Computed values

When the reaction [C4H7O2]* + Ru(EtCp)2 → EtCp* + [C4H7O2]Ru(EtCp) (Ru(EtCp)2 = bis(ethylcyclopentadienyl)ruthenium) at a full inhibitor layer of butanoic acid (bound by nPrCOOH + OH* → C4H7O2* + H2O; 3.4 per nm²), less one molecule per cell, on amorphous SiO2 with 4.1 OH/nm² (surface cell area 1.45 nm², p = 10 Pa) is calculated with transition-state theory on HSE06-D3(BJ)//r2SCAN+rVV10 (remark: not checked against measurements; from a constrained structure, not a true saddle; one patch of a glass that a learned potential made; the slab has a lower form; with estimated vibrations), the log10 of the net rate per site in s⁻¹, ignoring competing reactions (150 °C) is -46.4, the log10 of the net rate per site in s⁻¹, ignoring competing reactions (250 °C) is -38.2 and the log10 of the net rate per site in s⁻¹, ignoring competing reactions (350 °C) is -32.5.